{"compound": "HN(CH₃)₂ on (110)-oriented tetragonal MoSi₂ with a mixed Mo/Si terminating layer", "method": "RPBE//rev-vdW-DF2", "remark": "the same calculation in rev-vdW-DF2 missed its lab check on binding energies", "adsorption Gibbs free energy ΔG_ads(T, p) at T = 200 °C and p = 10 Pa, harmonic approximation [eV]": 0.82, "adsorption Gibbs free energy ΔG_ads(T, p) at T = 300 °C and p = 10 Pa, harmonic approximation [eV]": 1.07, "adsorption Gibbs free energy ΔG_ads(T, p) at T = 400 °C and p = 10 Pa, harmonic approximation [eV]": 1.33}
{"compound": "C2H2 adsorbed on Ni(111)", "method": "rev-vdW-DF2", "remark": "this method missed its lab check on binding energies", "adsorption Gibbs free energy ΔG_ads(T, p) at T = 200 °C and p = 10 Pa, harmonic approximation [eV]": -1.60, "adsorption Gibbs free energy ΔG_ads(T, p) at T = 300 °C and p = 10 Pa, harmonic approximation [eV]": -1.34, "adsorption Gibbs free energy ΔG_ads(T, p) at T = 400 °C and p = 10 Pa, harmonic approximation [eV]": -1.09}
{"compound": "Ir(acac)3 adsorbed on Al/Ir-terminated IrAl(110)", "system": "acac: acetylacetonate", "method": "optB88-vdW//rev-vdW-DF2", "remark": "the same calculation in rev-vdW-DF2 missed its lab check on binding energies", "adsorption Gibbs free energy ΔG_ads(T, p) at T = 200 °C and p = 10 Pa, harmonic approximation [eV]": 0.26, "adsorption Gibbs free energy ΔG_ads(T, p) at T = 300 °C and p = 10 Pa, harmonic approximation [eV]": 0.63, "adsorption Gibbs free energy ΔG_ads(T, p) at T = 400 °C and p = 10 Pa, harmonic approximation [eV]": 0.99}
{"compound": "SiI3CH2CHCH2 adsorbed on Co/Si-terminated CoSi(100)", "method": "optB88-vdW//rev-vdW-DF2", "remark": "the same calculation in rev-vdW-DF2 missed its lab check on binding energies", "adsorption Gibbs free energy ΔG_ads(T, p) at T = 200 °C and p = 10 Pa, harmonic approximation [eV]": -0.77, "adsorption Gibbs free energy ΔG_ads(T, p) at T = 300 °C and p = 10 Pa, harmonic approximation [eV]": -0.45, "adsorption Gibbs free energy ΔG_ads(T, p) at T = 400 °C and p = 10 Pa, harmonic approximation [eV]": -0.13}
{"compound": "Ru(dmbd)(CO)3 adsorbed on Ru(10-11)", "system": "dmbd: 2,3-dimethylbutadiene", "method": "rev-vdW-DF2", "remark": "this method missed its lab check on binding energies; some starts fell apart, so it may be short-lived", "adsorption Gibbs free energy ΔG_ads(T, p) at T = 200 °C and p = 10 Pa, harmonic approximation [eV]": -2.92, "adsorption Gibbs free energy ΔG_ads(T, p) at T = 300 °C and p = 10 Pa, harmonic approximation [eV]": -2.59, "adsorption Gibbs free energy ΔG_ads(T, p) at T = 400 °C and p = 10 Pa, harmonic approximation [eV]": -2.25}
{"compound": "HCN adsorbed on the Si-terminated Mo₃Si(110) surface", "method": "rev-vdW-DF2", "remark": "this method missed its lab check on binding energies", "adsorption Gibbs free energy ΔG_ads(T, p) at T = 200 °C and p = 10 Pa, harmonic approximation [eV]": -0.26, "adsorption Gibbs free energy ΔG_ads(T, p) at T = 300 °C and p = 10 Pa, harmonic approximation [eV]": 0.00, "adsorption Gibbs free energy ΔG_ads(T, p) at T = 400 °C and p = 10 Pa, harmonic approximation [eV]": 0.27}
{"compound": "Al(CH3CH(CH2)CH3)2(CH2CHCH2) adsorbed on Al/Rh-terminated RhAl(110)", "method": "optB88-vdW//rev-vdW-DF2", "remark": "the same calculation in rev-vdW-DF2 missed its lab check on binding energies; a bond is so stretched that an adsorbate may be little more than its pieces", "adsorption Gibbs free energy ΔG_ads(T, p) at T = 200 °C and p = 10 Pa, harmonic approximation [eV]": -1.17, "adsorption Gibbs free energy ΔG_ads(T, p) at T = 300 °C and p = 10 Pa, harmonic approximation [eV]": -0.86, "adsorption Gibbs free energy ΔG_ads(T, p) at T = 400 °C and p = 10 Pa, harmonic approximation [eV]": -0.56}
{"compound": "atomic Cl adsorbed on Al-terminated γ-TiAl(110)", "method": "optB88-vdW//rev-vdW-DF2", "remark": "the same calculation in rev-vdW-DF2 missed its lab check on binding energies", "adsorption Gibbs free energy ΔG_ads(T, p) at T = 200 °C and p = 10 Pa, harmonic approximation [eV]": -2.64, "adsorption Gibbs free energy ΔG_ads(T, p) at T = 300 °C and p = 10 Pa, harmonic approximation [eV]": -2.44, "adsorption Gibbs free energy ΔG_ads(T, p) at T = 400 °C and p = 10 Pa, harmonic approximation [eV]": -2.24}